Computed values

compound  symmetry  method  lowest optical phonon at Γ (negative if imaginary) by PBEsol [cm⁻¹]  highest phonon at Γ without the LO shift by PBEsol [cm⁻¹]  lowest phonon among the waves that double the cell (negative if imaginary) by PBEsol [cm⁻¹]  most imaginary phonon (negative, or 0 if there is none) by PBEsol [cm⁻¹]  top of the phonon spectrum by PBEsol [cm⁻¹]  mean phonon frequency by PBEsol [cm⁻¹]
WIr  P2/m, No. 10  PBEsol, harmonic  41  228  23  0  229  150
L12 FePd<sub>3</sub>  Pm-3m, No. 221  PBEsol, harmonic  137  226  48  0  264  155
ScInSe2  P63/mmc  PBEsol, harmonic  42  291  24  0  291  124